First-principles data

Compound  System  Theory  Lattice constant a [Å]  Height between the outermost atoms [Å]
copper tungsten sulfide (Cu2WS4)  two-dimensional structure  r2SCAN  5.420  2.578